DFT results

r2SCAN gives GaSbTa2O8 (space group P2, No. 3) (remark: doubtful: the cell and its end members may not have kept one structure) an energy of mixing ΔE_mix (reference states: SbTaO4 and GaTaO4, both in space group Pnc2) of 39.52 meV/atom.
r2SCAN gives Mg4LaCd (space group P4/mmm, No. 123) a density of 3.911 g/cm3, an average nearest-neighbor distance ⟨dNN⟩ of 3.115 Å, an a of 3.542 Å, a unit cell dimension c of 11.80 Å and a ⟨d⟩ from the Cd site to its 8 NNs of 3.006 Å.
r2SCAN+D3(BJ)-ATM predicts that Sr4Au2AsP (space group P2/m) has a calculated minimum vertical band gap of 0.490 eV.
r2SCAN gives Ti6GaC (space group R-3, No. 148) an E_f of -0.40 eV/atom.